r²SCAN+rVV10 predicts that orthorhombic Ba1 Pd1 Se2 (Cmcm, orthorhombic) has a modulus of elasticity in shear of 20.1 GPa, an E-modulus of 52.1 GPa, a Poisson's coefficient ν of 0.30, a mass per unit volume of 5.94 g/cm3, a bulk modulus of 42.4 GPa and an AU of 0.48. r²SCAN+U gives trigonal F6 In1 Mo1 Sr1 (P-31c, trigonal) a magnetic Curie temperature of 0.69 K, a mean-field transition temperature TMF of 0.82 K, an asymptotic Curie temperature of 0.82 K, a magnon bandwidth of 0.19 meV, a stiffness constant D in the magnon dispersion E = Dq² of 1.1 meV Å² and an exchange stiffness coefficient of 0.01 pJ/m. r²SCAN gives monoclinic Ba3 In1 Pd2 (P2_1/c, monoclinic) a nearest-neighbour bond length d(Pd–In) of 2.72 angstrom and a nearest-neighbour bond length d(Ba–Pd) of 3.07 angstrom. r²SCAN gives hexagonal Ga1 Pt2 Sn1 (P-6m2, hexagonal) a formation energy of -0.62 eV atom⁻¹. r²SCAN+rVV10 gives tetragonal As1 Rb1 Rh1 (P4/nmm, tetragonal) a Bader volume averaged over Rb sites of 43.6 Å3, a Bader volume averaged over Rh sites of 18.4 Å3 and a Bader volume averaged over As sites of 26.8 Å3. r²SCAN predicts that rhombohedral Ba4 In1 Zn2 (R-3m, rhombohedral) has a modulus of elasticity in shear of 10.0 GPa, an E-modulus of 25.0 GPa, a Poisson's coefficient ν of 0.24, a mass per unit volume of 4.64 g/cm3, a bulk modulus of 16.1 GPa and an AU of 0.15. r²SCAN gives tetragonal H4 Th2 Tl1 (I4/mcm, tetragonal) a CIE L* of 79, an a* of -2, a CIELAB b* of 6 and a chroma C* of 7. r²SCAN gives orthorhombic In1 Mg2 N4 V1 (Pmn2_1, orthorhombic) a calculated direct band gap of 2.74 eV. r²SCAN+U gives cubic La1 O6 Pu1 Rb2 (Fm-3m, cubic) a nearest-neighbour bond length d(Pu–O) of 2.01 angstrom, a nearest-neighbour bond length d(La–O) of 2.40 angstrom and a nearest-neighbour bond length d(Rb–O) of 3.12 angstrom. r²SCAN predicts that orthorhombic Ni1 Rh2 Ru1 (Pmmm, orthorhombic) has a formation energy of 0.04 eV atom⁻¹. r²SCAN gives orthorhombic Pd2 Pt2 Ta3 (Cmmm, orthorhombic) a real part of the dielectric constant at a wavelength of 633 nm of -5.6 and an imaginary part of the dielectric constant at a wavelength of 633 nm of 25. r²SCAN predicts that orthorhombic As3 Ba1 Rh5 (Cmcm, orthorhombic) has a Bader volume averaged over Ba sites of 24.7 Å3, a Bader volume averaged over Rh sites of 17.1 Å3 and a Bader volume averaged over As sites of 16.7 Å3. r²SCAN gives cubic Al1 Pd1 Rh1 Zr1 (F-43m, cubic) a zirconium 4d density of states at the Fermi energy per eV per zirconium atom of 0.68, a rhodium 4d density of states at the Fermi energy per eV per rhodium atom of 0.75, a palladium 4d density of states at the Fermi energy per eV per palladium atom of 0.38 and an aluminum 3p density of states at the Fermi energy per eV per aluminum atom of 0.51. HSE predicts that orthorhombic F1 O4 P1 Sn1 (Pnma, orthorhombic) has a calculated direct band gap of 4.98 eV, a calculated energy gap including spin-orbit interaction of 4.97 eV and a calculated direct band gap with SOC of 4.98 eV. r²SCAN gives tetragonal Ag1 Ca6 Ga2 (P4_2/mnm, tetragonal) (remark: metallic, and in good metals electrons carry most of the heat) a B/G ratio of 1.56, a longitudinal sound velocity of 4.31 km s⁻¹, a transverse sound velocity of 2.54 km s⁻¹, a Debye sound velocity vD of 2.81 km s⁻¹, a Debye temperature (ΘD) of 271 K and a lower limit of lattice thermal conductivity of 0.55 W m-1 K-1. r²SCAN gives tetragonal Cu9 La1 Ni2 (I4_1/amd, tetragonal) a nearest-neighbour bond length d(Ni–Cu) of 2.40 angstrom and a nearest-neighbour bond length d(La–Cu) of 3.13 angstrom.